Computed values

orthorhombic Sr₂CuO₃ in Immm, hydrogen-on-oxygen substitution (HO) (next to 2 Cu), 16.7% H substitution / TM / D(E) averaged from about 0.4 eV below to about 0.4 eV above E_F 0.183 states/eV per atom
cubic KLaTa₂O₆ in Fm3̄m / r²SCAN / D(E) averaged from about 0.4 eV below to about 0.4 eV above E_F 0.290 states/eV per atom